Computed values

r2SCAN+rVV10 predicts that Ruddlesden-Popper Sr4Ti3O10 with 1 K for Sr and 1 Ta for Ti in 2 formula units (lowest arrangement found, stress-free, space group C2) (remark: not checked against measurements) has a K-site ECoN of 8.8, a maximum potassium offset with respect to its site in the ideal structure of 0.09 Å, a mean bond distance around Ti of 1.946 Å, a shortest Ti bond length of 1.838 Å, a Ti-site ECoN of 5.7 and a maximum titanium offset with respect to its site in the ideal structure of 0.19 Å.